DFT results

Task: estimate the r²SCAN result for In2O3 (Ia-3) with Al on 3.12% of the In sites (9.5×10²⁰ cm⁻³) (periodic array of neutral dopants, site beside 6 O, at the undoped r2SCAN lattice, site symmetry -3, no spin-orbit coupling) (remark: not checked against measurements; another form is close in energy, and other methods may prefer it).
Answer: change in VBM energy due to doping, with the host atom cores as reference 0.023 eV, spectral weight retained by the valence band edge 93 %, Al share of the VB edge 0.1 %, ΔE$_{C}$ on doping (host-core aligned) 0.021 eV, unfolded weight at the conduction band edge E$_{c}$ 100 % and projection of the CBM state onto Al 0.7 %

Q: What does RPBE//rev-vdW-DF2 give for the reaction [RhCl(CO)2]2(g) → 2 Rh(s) + 2 C(s) + 2 CO2(g) + Cl2(g) (remark: this method missed its lab check, putting depositions too far uphill)?
A: The electronic energy change of the reaction, ΔE is 0.87 eV, the Δ$_{r}$G at 200 °C, p$_{i}$ = 1 bar for every gas is -0.01 eV, the Δ$_{r}$G at 300 °C, p$_{i}$ = 1 bar for every gas is -0.19 eV and the Δ$_{r}$G at 400 °C, p$_{i}$ = 1 bar for every gas is -0.35 eV.

Q: What does PBEsol (partly with r2SCAN force constants) + T-matrix and Boltzmann transport give for arsenic substituting for nitrogen in β-Si$_{3}$N$_{4}$ [P6$_{3}$/m] (site N 6h, q=+2, As off-site (interstitial + vacancy type), no ph-e scattering, N$_{def}$ = 1e20 cm^-3) (remark: the same calculation in r2SCAN missed its lab check on dopants that give free carriers; the defect's scattering is probably a little low; this method makes the pure crystal's conductivity far too high)?
A: The mean phonon relaxation rate due to defect scattering at 2 THz is 16 ns⁻¹, the mean phonon relaxation rate due to defect scattering at 3 THz is 310 ns⁻¹, the mean phonon relaxation rate due to defect scattering at 4 THz is 340 ns⁻¹, the mean phonon relaxation rate due to defect scattering at 6 THz is 200 ns⁻¹, the mean phonon relaxation rate due to defect scattering at 8 THz is 180 ns⁻¹ and the mean phonon relaxation rate due to defect scattering at 12 THz is 180 ns⁻¹.

Task: estimate the GGA-PBEsol result for the polar Pca2₁ phase of HfO$_{2}$ with 6.25 cat.% La and 3.12 cat.% Mo (zero stress, single Hf$_{29}$La$_{2}$MoO$_{64}$ SQS, single domain, axis 1 ∥ long axis, axis 3 ∥ P (fluorite reference)) (remark: not checked against measurements).
Answer: C$_{11}$ 329 GPa, C$_{22}$ 370 GPa, C$_{33}$ 361 GPa, C$_{23}$ 126 GPa, C$_{13}$ 104 GPa and C$_{12}$ 133 GPa

Task: estimate the HSE06 on r2SCAN geometries result for an O atom (bonded to 1 In and 3 Zn; 2.70 Å from the defect) at interstitial H (charge -1; as a hydroxyl; nearest metals Zn at 2.4 Å, Zn at 2.5 Å, Zn at 2.6 Å, Zn at 2.6 Å and Zn at 2.7 Å) in amorphous oxide of In and Zn in the atomic ratio 1:3 (remark: such values missed their lab check; a learned potential made the glass; it may ionize in a larger cell; metals trap two of the electrons, and in HSE06 such forms are almost never as stable as charge +1).
Answer: NQCC C_Q for ¹⁷O -1.70 MHz

Q: What does transition-state theory on rev-vdW-DF2//r2SCAN+rVV10 (no better than guessing on published processes) give for the initial uptake of HfCl4 after the inhibitor 1,2,4-triazole (100 Pa; a layer with a one-molecule gap in each cell wherever it stays) on bare Cu(111) versus amorphous SiO2 with 4.1 OH per nm² (precursor at 10 Pa) (remark: this method missed its lab check on sticking probabilities; first steps on ideal surfaces, not a film's selectivity; one patch of a glass that a learned potential made; the limits are for a further step that takes 1 s or no time; the slab has a lower form; this approach missed its lab check on selectivity; uptake on Cu(111) may be too high)?
A: The lower limit of log_10[R$_{uptake}$(Cu(111))/R$_{uptake}$(SiO$_{2}$)] at 250 °C is -3.1, the lower limit of log_10[R$_{uptake}$(Cu(111))/R$_{uptake}$(SiO$_{2}$)] at 350 °C is -4.5, the orders of magnitude by which uptake on Cu(111) is faster than on SiO$_{2}$ at 250 °C, upper limit is 0.4 and the orders of magnitude by which uptake on Cu(111) is faster than on SiO$_{2}$ at 350 °C, upper limit is 1.0.

Q: What does HSE06-D3//r2SCAN+rVV10 give for AlEt3 adsorbed on amorphous Al2O3 with 7.2 OH per nm² (molecular adsorption, coverage 0.90 nm⁻²) (remark: not checked against measurements; one small patch, and a learned potential made the glass; counts from the monomer, though the vapour can be largely dimers; the surface is metastable, as it has a lower form)?
A: The adsorption energy, negative when adsorption is favourable is -2.06 eV.

Task: estimate the r2SCAN+rVV10//rev-vdW-DF2 result for atomic Sc adlayer on Al/Sc-terminated Al$_{3}$Sc(111) (periodic surface cell of 1.16 square nanometres) (remark: not checked against measurements; at best metastable in rev-vdW-DF2; lies above a mixture of thinner and denser layers in rev-vdW-DF2; the program warned about an electronic state).
Answer: integral formation energy per adsorbate at 12.1 nm⁻², Sc(s) reference 0.18 eV